DFT results

1. AsC₂Mn₄Sn (P6̄m2): HSEsol (remark: not the ground state) total magnetic moment per atom 1.62 Bohr magnetons per atom
2. O₄Te₃U₄ (I4/mmm), +4.5% uniaxial strain along [001]: PBEsol total magnetic moment per atom 0.90 Bohr magnetons per atom